Simulation summary

We ran GGA-PBEsol on Hf₃Mo₂WN₆ (P3) and found that its volume is 11.4 Å³/atom.
When Nb substituting for Mo in TaMo (Cmmm) (25% Nb) is calculated with revPBE, the density of states within about 0.4 eV of the Fermi level is 0.872 states/eV per atom.
We ran rev-vdW-DF2 on a Bi atom occupying a Ge lattice site in Ge₂As₂Te₅ (P3̄m1) (1 of 8 replaced) and found that its lattice constant a is 4.193 Å, its lattice constant c is 16.49 Å, its mean distance from the doped site to its 6 nearest neighbours is 3.103 Å and its change in volume per atom is 1.006 %.
We ran GGA-PBEsol on Ta₂WN₃ (P6̄2m) (remark: without LO-TO splitting) and found that its highest zone-center phonon frequency is 679 cm-1.
When Al3PAsSb (P3m1) is calculated with LDA, the lattice constant a is 4.055 Å and the lattice constant c is 9.959 Å.
When ordered BaTe₀.₅Se₀.₅ (P4/mmm) is calculated with GGA-PBEsol, the highest zone-centre vibration of the computed cell is 123.5 cm⁻¹ and the energy of mixing from BaTe and BaSe in the Fm-3m structure is 34.63 meV/atom.
We ran vdW-DF-cx on the (111) surface of PdCd3 (Pm-3m) (7.2 Å film) (remark: doubtful) and found that its density of states within about 0.2 eV of the Fermi level is 0.440 states/eV per atom.
We ran rev-vdW-DF2 on a neutral Te vacancy (site 3 of 3) in WZrSeTe₃ (P3m1) (supercell size: 24 atoms) and found that its mean outward shift of the defect site's first shell of neighbours is -0.156 Å and its largest shift of a host atom is 0.190 Å.